Calculations on CH4 adsorbed on a free monolayer of WSe2 (coverage 0.66 per nm², intact) with r²SCAN+rVV10 yield a minimum non-bonding separation of adsorbate H from surface Se of 3.44 angstrom and a largest change in C–H bond distance upon adsorption of 0.002 angstrom.